DFT results

DFT-r2SCAN gives Mg at the Σ19 (116)[1-10] symmetric tilt grain boundary in bcc Mo (one solute atom per 0.61 nm²) (remark: not checked against measurements) a free surface segregation energy E_seg (bulk Mo substitutional reference, as-cleaved solute site, exothermic negative) of -1.61 eV.
DFT-r2SCAN gives S at the Mo(110)/Ti(0001) coincidence interface (solute coverage 1 atom per 1.05 nm², 15:14 coincidence cell, 0.4° rotation, Ti strained 1.4% and -0.6%) (remark: not checked against measurements; an idealized interface, with no sites tried inside the Ti; the partner has distorted; a lower, rearranged form isn't counted; the host has moments that may be an artifact) a ΔE_seg^s, bulk Mo substitutional site → Mo fracture surface (negative if segregation is favored) of -4.68 eV.
DFT-r2SCAN predicts that magnesium at the coincidence-lattice interface of molybdenum (110) with the nitrogen-terminated (111) face of TiN (1 solute per 0.98 nm², 14:13 surface unit cell match, twist angle 0.8°, TiN strain 0.2% and -2.7%) (remark: not checked against measurements; an idealized interface, with no sites tried inside the TiN; the fracture surfaces are metastable) has a free-surface segregation energy of a solute from a substitutional site in bulk Mo to the TiN fracture surface (negative if bound) of -3.80 eV.
DFT-r2SCAN predicts that gallium at the coincidence boundary joining the (110) planes of molybdenum and body-centred cubic tantalum (solute coverage 1 atom per 0.63 nm², 9:8 coincidence cell, 19.5° rotation, Ta strained 1.1% and 1.1%) (remark: not checked against measurements; an idealized interface, with no sites tried inside the Ta; an atom of the conductor has entered the other material) has a ΔE_seg^s, bulk Mo substitutional site → Mo fracture surface (negative if segregation is favored) of -1.69 eV.